Simulation summary

formula & system & method & remark & E_ads of the unreacted molecule (negative = bound) [eV] \\
\hline
α-cristobalite SiO2(101) with 4.9 single Si-OH groups per nm² & reaction O-Zr(NMe2)3* + O3 → O-Zr(NMe2)2(NMeCH2-OOOH)* (oxidant's insertion; following O-H* + Zr(NMe2)4 → O-Zr(NMe2)3* + HNMe2; the grafted Zr is bonded to one O and one OH of the surface), surface supercell of 1.63 nm² & RPBE//r²SCAN+rVV10 & not checked against measurements; an electron probably moves on adsorption; its electronic state is in doubt; the starting surface has a lower form; the surface has already gained unpaired spins & -0.88 \\